DFT results

r2SCAN run on Na2ZnF5 (Immm) finished: plasma frequency ω_p = 1.68 eV, √⟨v_F²⟩ = 2.44 ×10⁵ m/s, bulk resistivity × electron mean free path = 45.9 ×10⁻¹⁶ Ω m², minimum plasma frequency = 0.24 eV, maximum plasma frequency = 2.22 eV, ρλ along the most favorable axis = 26.7 ×10⁻¹⁶ Ω m²
r2SCAN run on V-phase Ti4Ni4Si7 finished: plasma frequency ω_p = 2.18 eV, √⟨v_F²⟩ = 2.13 ×10⁵ m/s, bulk resistivity × electron mean free path = 24.7 ×10⁻¹⁶ Ω m², minimum plasma frequency = 1.92 eV, maximum plasma frequency = 2.62 eV, ρλ along the most favorable axis = 19.3 ×10⁻¹⁶ Ω m²